DFT results

r2SCAN meta-GGA gives tantalum ruthenium iridium boride (Ta3Ru4Ir2B6) (space group P1, No. 1) a volume of 11.3 Å^3/atom.